Calculated properties

Within r2SCAN on HSE06 geometries, Ag on Zr's site in monoclinic ZrO2 (space group P21/c) (charge 0, spin 1/2, about C1 symmetry, nucleus: Zr with 7 O at 2.05 to 2.29 Å, 2.12 Å from the atom with the most spin) (remark: a lower, rearranged state exists) is found to have a quadrupolar coupling constant of ⁹¹Zr of -17.3 MHz and a spin-up minus spin-down electron count in the atom's Voronoi cell of -0.009 electrons.